Crystal	Case	Method	Remark	Activation barrier for moving 10 Å from the ground-state site [eV]
single Ag impurity atom in a bond-switched amorphous SiO₂ network at ordinary density	q = +1, mean over supercells	HSE06 on r²SCAN geometries	not checked against measurements; the glass is a bond-switching model	0.44
amorphous HfAl₂O₅ with one added Co atom	q = 0, mean over supercells	PBEsol on r²SCAN geometries	not checked against measurements; a learned potential made the glass; charge or spin leaves the guest in some cells; an electronic state is unsure	2.37
interstitial Ag atom in porous organosilicate glass (SiCOH) with two methyls per three Si atoms	q = +1, mean over supercells	r2SCAN meta-GGA	not checked against measurements; the glass is a bond-switching model; a lower path may be missing	0.73
amorphous La₂Si₂O₇ with one added Ir atom	q = 0, mean over supercells	r²SCAN+rVV10 on r²SCAN geometries	not checked against measurements; a learned potential made the glass	2.45
an extra Co atom in amorphous ZrSiO4	charge +2, mean over cells	HSE06 on r²SCAN geometries	not checked against measurements; a learned potential made the glass	1.82
an extra Co atom in amorphous La2Hf2O7	charge 0, mean over cells	r2SCAN meta-GGA	not checked against measurements; a learned potential made the glass	1.38
amorphous Al₃O₃N with one added Ag atom	q = 0, mean over supercells	r²SCAN+rVV10 on r²SCAN geometries	not checked against measurements; a learned potential made the glass	2.32
interstitial Tl atom in porous organosilicate glass (SiCOH) with two methyls per three Si atoms	q = +1, mean over supercells	r2SCAN meta-GGA	not checked against measurements; the glass is a bond-switching model; a saddle is unconfirmed	0.45
amorphous MgSiO₃ with one added La atom	q = +3, mean over supercells	r²SCAN+rVV10 on r²SCAN geometries	not checked against measurements; a learned potential made the glass; a lower path may be missing	3.84
amorphous La₂O₃ with one added Ni atom	q = +2, mean over supercells	r²SCAN+rVV10 on r²SCAN geometries	not checked against measurements; a learned potential made the glass; may be too low, as a lower state was found	2.80
an extra Ag atom in amorphous GeSe2	charge +1, mean over cells	DD-PBE0 on r²SCAN geometries	not checked against measurements; a learned potential made the glass; the guest binds to a flaw of the glass in some cells	0.63
amorphous GeS₂ with one added Mo atom	q = 0, mean over supercells	HSE06 on r²SCAN geometries	not checked against measurements; a learned potential made the glass; a saddle is unconfirmed; the guest binds to a flaw of the glass in some cells; a lower path may be missing	2.79